Simulation summary

r²SCAN+rVV10 predicts that a neutral vacancy on the chlorine sublattice in triclinic BeHf4Zr2Cl12 [P1] has a change of the net moment by a vacancy of 1 μB.
r²SCAN+rVV10 predicts that a neutral Te vacancy in Li5InTe3 [Cmcm] has a change of the net moment by a vacancy of 0.00 μB.
r²SCAN gives a neutral vacancy on the selenium sublattice in rhombohedral Ba3SnSeS3 [R3m] a change of the net moment by a vacancy of 0.00 μB.
r²SCAN gives a neutral vacancy on the oxygen sublattice in rhombohedral KSr15Ir8Ta8O48 [R3] a change of the net moment by a vacancy of 0.86 μB.
r²SCAN gives a neutral Fe vacancy in Ti2FeCo3Ga2 [Pn-3m] a change of the net moment by a vacancy of 1.68 μB.
r²SCAN gives a neutral vacancy on the titanium sublattice in rhombohedral Ti8Ru13Ge7 [R3m] a change of the net moment by a vacancy of -6.35 μB.
r²SCAN gives a neutral O vacancy in Sr2IrTaO6 [P21/c] a change of the net moment by a vacancy of 0.00 μB.
r²SCAN predicts that a neutral vacancy on the titanium sublattice in tetragonal LuTi2Ni4Pd5 [P4/mmm] has a change of the net moment by a vacancy of 1.86 μB.
r²SCAN gives a neutral O vacancy in La8Sc7HfO24 [P-1] a change of the net moment by a vacancy of 1.97 μB.
r²SCAN+rVV10 predicts that a neutral vacancy on the bismuth sublattice in cubic NaBiS2 [Fd-3m] has a change of the net moment by a vacancy of 1 μB.
r²SCAN+rVV10 predicts that a neutral Ag vacancy in Ba2AgAsSe [P63/mmc] has a change of the net moment by a vacancy of 0.00 μB.
r²SCAN gives a neutral vacancy on the sulfur sublattice in trigonal Na2Ba3HgAs2S2 [P-3m1] a change of the net moment by a vacancy of 0.87 μB.
r²SCAN predicts that a neutral vacancy on the nitrogen sublattice in rhombohedral Li4MgZr3N6 [R-3m] has a change of the net moment by a vacancy of 0.00 μB.
r²SCAN gives a neutral vacancy on the carbon sublattice in rhombohedral NpZrC2 [R-3m] a change of the net moment by a vacancy of 1.77 μB.
r²SCAN+U predicts that a neutral vacancy on the nickel sublattice in triclinic Ca4Ni11FeO16 [P-1] has a change of the net moment by a vacancy of 0.00 μB.
r²SCAN gives a neutral vacancy on the aluminum sublattice in tetragonal AlAs [P4_2/mnm] a change of the net moment by a vacancy of 3 μB.
r²SCAN+rVV10 gives a neutral vacancy on the iodine sublattice in rhombohedral Cs6PdI4 [R-3c] a change of the net moment by a vacancy of 1 μB.
LDA predicts that a neutral vacancy on the aluminum sublattice in trigonal Nb3AlC2 [P-3m1] has a change of the net moment by a vacancy of 0.00 μB.
r²SCAN predicts that a neutral vacancy on the nickel sublattice in tetragonal VNiPt2 [P4/mmm] has a change of the net moment by a vacancy of 0.30 μB.
r²SCAN+rVV10 gives a neutral vacancy on the tellurium sublattice in monoclinic Ba11Sb4Te5 [Cc] a change of the net moment by a vacancy of 0.00 μB.
r²SCAN gives a neutral vacancy on the strontium sublattice in hexagonal Sr4Ag3As4 [P6_3/mmc] a change of the net moment by a vacancy of 0.00 μB.
r²SCANh gives a neutral vacancy on the silicon sublattice in monoclinic CsBeSiH5 [C2/m] a change of the net moment by a vacancy of 0.00 μB.
HSE06 predicts that a neutral vacancy on the oxygen sublattice in trigonal Sr4Ta2O9 [P-3c1] has a change of the net moment by a vacancy of 0.00 μB.
r²SCAN predicts that a neutral C vacancy in 2H-SiC [P63mc] has a change of the net moment by a vacancy of 2 μB.